Within r2SCAN, an O atom (bonded to 2 In and 1 Ga; 3.50 Å from the defect) at an O vacancy (charge 0; the missing O was bonded to 1 In and 2 Ga; nearest metals Ga at 1.2 Å, In at 2.2 Å, Ga at 2.6 Å, Ga at 2.8 Å and Ga at 3.5 Å) in amorphous In-Ga oxide (In:Ga = 1:2) (remark: such values missed their lab check; a learned potential made the glass) is found to have a quadrupole coupling C_Q of ¹⁷O of 4.09 MHz and a field-gradient asymmetry η of 0.31.
Within LAK on r2SCAN geometries, an O atom (bonded to 1 In, 1 Ga and 1 Zn; 3.33 Å from the defect) at an O vacancy holding one H (charge +1; as H on metal; the missing O was bonded to 2 In and 2 Zn; nearest metals Zn at 2.0 Å, In at 2.1 Å, In at 2.4 Å, Zn at 2.5 Å and Zn at 3.5 Å) in amorphous In-Ga-Zn oxide (In:Ga:Zn = 2:1:3) (remark: such values missed their lab check; a learned potential made the glass) is found to have a quadrupole coupling C_Q of ¹⁷O of 2.88 MHz.
An O atom (bonded to 3 Ga; 3.01 Å from the defect) at interstitial H (charge +1; as a hydroxyl; nearest metals Ga at 2.2 Å, Ga at 2.5 Å, In at 2.6 Å, Ga at 2.8 Å and Ga at 3.0 Å) in amorphous In-Ga oxide (In:Ga = 1:5) was studied in r2SCAN (remark: such values missed their lab check; a learned potential made the glass), where its quadrupole coupling C_Q of ¹⁷O equals 4.30 MHz and its field-gradient asymmetry η equals 0.21.
Within LAK on r2SCAN geometries, an O atom (bonded to 1 Ga and 2 Zn; 3.86 Å from the defect) at an O vacancy holding two H (charge +2; as one H on metal and a hydroxyl; the missing O was bonded to 2 Ga and 1 Zn; nearest metals Ga at 1.8 Å, Ga at 1.9 Å, Zn at 3.2 Å, Ga at 3.4 Å and Ga at 3.5 Å) in amorphous GaZnO_x (Ga/Zn = 2/1) (remark: such values missed their lab check; a learned potential made the glass) is found to have a quadrupole coupling C_Q of ¹⁷O of -3.94 MHz.
An O atom (bonded to 1 In and 2 Ga; 2.65 Å from the defect) at interstitial H (charge -1; as a hydroxyl; nearest metals Ga at 2.3 Å, Ga at 2.6 Å, In at 2.6 Å, In at 2.9 Å and Ga at 3.1 Å) in amorphous In-Ga oxide (In:Ga = 1:1) was studied in LAK on r2SCAN geometries (remark: such values missed their lab check; a learned potential made the glass; metals trap two of the electrons, and in HSE06 such forms are almost never as stable as charge +1; includes a lasting rearrangement of the glass), where its quadrupole coupling C_Q of ¹⁷O equals 4.64 MHz.
Within r2SCAN, an O atom (bonded to 2 In and 1 Ga; 2.56 Å from the defect) at an O vacancy holding two H (charge 0; as two H on metals; the missing O was bonded to 2 In and 1 Ga; nearest metals Ga at 2.0 Å, In at 2.0 Å, In at 2.2 Å, Ga at 3.2 Å and Ga at 3.4 Å) in amorphous InGaZnO_x (In/Ga/Zn molar ratio 3/2/1) (remark: such values missed their lab check; a learned potential made the glass) is found to have a quadrupole coupling C_Q of ¹⁷O of 4.54 MHz and a field-gradient asymmetry η of 0.51.
Within HSE06 on r2SCAN geometries, an O atom (bonded to 3 In; 3.56 Å from the defect) at an O vacancy (charge +2; the missing O was bonded to 1 In and 3 Zn; nearest metals Zn at 1.8 Å, Zn at 2.0 Å, In at 2.7 Å, Zn at 2.7 Å and In at 3.3 Å) in amorphous InZnO_x (In/Zn = 2/1) (remark: such values missed their lab check; a learned potential made the glass) is found to have a quadrupole coupling C_Q of ¹⁷O of 4.52 MHz.
Within HSE06 on r2SCAN geometries, an O atom (bonded to 2 Ga and 2 Zn; to 1 In, 2 Ga and 1 Zn without the defect; 3.08 Å from the defect) at interstitial H (charge -1; as H on metal; nearest metals In at 1.8 Å, In at 2.3 Å, Ga at 2.4 Å, Ga at 2.7 Å and Ga at 3.1 Å) in amorphous In-Ga-Zn oxide (In:Ga:Zn = 1:3:2) (remark: such values missed their lab check; a learned potential made the glass; usually not the lowest form at this charge; includes a lasting rearrangement of the glass) is found to have a quadrupole coupling C_Q of ¹⁷O of -3.57 MHz.
Within HSE06 on r2SCAN geometries, an O atom (bonded to 3 Ga at 1.86 to 2.02 Å) in amorphous GaZnO_x (Ga/Zn = 5/1) (undefected host, quenched structure no. 7) (remark: such values missed their lab check; a learned potential made the glass) is found to have a quadrupole coupling C_Q of ¹⁷O of 6.43 MHz.
Within HSE06 on r2SCAN geometries, an O atom (bonded to 2 Ga and 1 Zn at 1.83 to 2.00 Å) in amorphous GaZnO_x (Ga/Zn = 1/1) (undefected host, quenched structure no. 7) (remark: such values missed their lab check; a learned potential made the glass; the sign means little, as η is near 1) is found to have a quadrupole coupling C_Q of ¹⁷O of 4.24 MHz.
Within LAK on r2SCAN geometries, an O atom (bonded to 4 In; 3.20 Å from the defect) at interstitial H (charge -1; as H on metal; nearest metals In at 1.8 Å, Zn at 2.2 Å, In at 2.8 Å, In at 3.2 Å and In at 3.2 Å) in amorphous InGaZnO_x (In/Ga/Zn molar ratio 10/1/1) (remark: such values missed their lab check; a learned potential made the glass; usually not the lowest form at this charge; includes a lasting rearrangement of the glass) is found to have a quadrupole coupling C_Q of ¹⁷O of 1.19 MHz.
An O atom (bonded to 1 In and 2 Zn; 2.85 Å from the defect) at an O vacancy (charge 0; the missing O was bonded to 4 Zn; nearest metals Zn at 1.6 Å, Zn at 1.8 Å, Zn at 1.9 Å, Zn at 2.6 Å and Ga at 3.5 Å) in amorphous InGaZnO_x (In/Ga/Zn molar ratio 1/3/6) was studied in HSE06 on r2SCAN geometries (remark: such values missed their lab check; a learned potential made the glass), where its quadrupole coupling C_Q of ¹⁷O equals 5.12 MHz.